Calculated properties

W3VS4Se4 [Cm], neutral S_{Se} (site 4 of 4), pure-element reservoirs, 24-atom supercell by HSE06+D3(BJ) (remark: doubtful: it includes the strain energy of another functional's geometry) → formation energy -0.47 eV
Pd9AuSn2 [P4/mmm], neutral Pd vacancy (site 1 of 4), 24-atom cell by MS1 → density of states within about 0.4 eV of the Fermi level 0.765 states/eV per atom